First-principles data

Formula, Space group, Theory, Formation energy [eV/atom]
calcium strontium iodide Ca₂SrI₆, No. 189, MACE-MPA-0+D3(BJ) (machine-learned potential), -1.91
K₂GaBC₂, No. 12, r²SCAN+D3(BJ), 0.31
molybdenum nickel silicide MoNiSi, No. 74, r2SCAN, -0.49
barium silver germanide BaAgGe, No. 187, PET-OMat-S (machine-learned potential), -0.40